Computed values

Crystal  Symmetry  System  Theory  Remark  Bulk modulus K [GPa]
Ga7P2As3Sb2  R3m  -  PET-MAD-S 1.6+D3(BJ) (machine-learned potential)  -  64
MoIrAu  P21/m  -  MACE-MPA-0 (machine-learned potential)  -  253
BaPb3O4  P-62c  -  DFT (r2SCAN)  -  33
SnGe3Si6  R3m  -  MACE-MPA-0 (machine-learned potential)  -  74
LaNi4Ag  F-43m  -  DFT (r2SCAN)  -  133
vanadyl phosphate (VPO5)  P4/nmm  P4/n symmetry prior to optimization  DFT (r2SCAN)  -  69
NaIn4I5  R-3m  -  DFT (r2SCAN)  -  16
SbN3  R3  -  MACE-MPA-0 (machine-learned potential)  -  81
cubic perovskite BaNpO3  -  -  DFT (r2SCAN)  doubtful  134
Co3Pt4Cu5  P3m1  -  DFT (PBEsol)  -  218
Ag12Bi3Sn  P4/mmm  -  PET-OMat-S (machine-learned potential)  -  69
CdHg4Te5  I-4  -  DFT (PBEsol)  -  42
BaSbO3  C2/m  -  SevenNet-l3i5 (machine-learned potential)  doubtful: the cell is unstable against strain in DFT  117
Mg5PdIn  P4/mmm  -  DFT (r2SCAN)  -  54
Sc4Sb3Se  Cmmm  -  PET-OMAD-S (machine-learned potential)  -  73
CdLa2MnO6  R-3  -  DFT (PBEsol)  -  145